DFT results

Calculations on LiGe3SbTe5 (R3m, #160) (temperature: 600, doping: 19) with r²SCAN yield a computed band gap with SOC (negative for band overlap) of 0.27 eV. With r2SCAN+rVV10, we obtain for CuAlTeS (Cc) a B0 of 72 GPa. With r²SCAN, we obtain for the (110) surface plane of Ba2CaIrO6 (Fm-3m, #225) a surface energy of 1.14 J/m². Calculations on Zr2SnO6 (P-31m, #162) with B3LYP yield a computed minimum direct band gap of 4.62 eV, a computed band gap including spin-orbit coupling of 4.22 eV, a crystal density of 5.83 g cm⁻³ and an energy relative to competing phases of 176 meV per atom.